{"compound": "Ti4MnRu3", "space_group": "P4/mmm, #123", "method": "DFT-r2SCAN", "formation energy [eV per atom]": -0.7}
{"compound": "In4GaSn4", "space_group": "P2/m", "method": "DFT-r2SCAN", "formation energy [eV per atom]": 0.1}
{"compound": "(H3O)FeMo2O8·2H2O", "space_group": "P1", "method": "r2SCAN+U+rVV10", "formation energy [eV per atom]": -1.4}
{"compound": "WPd4", "space_group": "I4/m, #87", "method": "DFT-r2SCAN", "formation energy [eV per atom]": -0.1}
{"compound": "Tl4CeTe4", "space_group": "C2/m, #12", "method": "r2SCAN+rVV10", "formation energy [eV per atom]": -0.7}
{"compound": "KLiTl2Cl8", "space_group": "I-4, #82", "method": "r2SCAN+rVV10", "formation energy [eV per atom]": -1.3}
{"compound": "SbH3SO4F6", "space_group": "P-1, #2", "method": "r2SCAN+rVV10", "formation energy [eV per atom]": -1.8}
{"compound": "BaAg(CO3)2", "space_group": "C2/c", "method": "DFT-r2SCAN", "formation energy [eV per atom]": -1.7}
{"compound": "Ni4CuAl", "space_group": "P-1, #2", "method": "DFT-r2SCAN", "formation energy [eV per atom]": -0.2}
{"compound": "RbHgFe2Cl8", "space_group": "C2/m, #12", "method": "r2SCAN+U+rVV10", "formation energy [eV per atom]": -1.1}
{"compound": "TiNb2Ge2", "space_group": "P4/mbm, #127", "method": "DFT-r2SCAN", "formation energy [eV per atom]": -0.6}
{"compound": "ScHSe", "space_group": "P-6m2", "method": "DFT-r2SCAN", "formation energy [eV per atom]": -1.4}
{"compound": "α-FeC2O4·2H2O", "method": "r2SCAN+U+rVV10", "formation energy [eV per atom]": -1.2}
{"compound": "Ba3Pd7Au2", "space_group": "R-3m, #166", "method": "DFT-r2SCAN", "formation energy [eV per atom]": -0.6}
{"compound": "Na3PoF", "space_group": "Pm-3m, #221", "method": "DFT-r2SCAN", "formation energy [eV per atom]": -1.8}
{"compound": "Li3Al2RhO6", "space_group": "C2/m, #12", "method": "DFT-r2SCAN", "formation energy [eV per atom]": -2.5}